DFT results

In$_{10}$N$_{2}$As$_{5}$PSb$_{2}$ [Pm] was studied in r²SCAN (remark: doubtful: it includes the strain energy of another functional's geometry), where its ΔE$_{mix}$ vs. R3m In$_{5}$NAs$_{3}$Sb and R3m In$_{5}$NP$_{3}$Sb equals 1.609 meV per atom.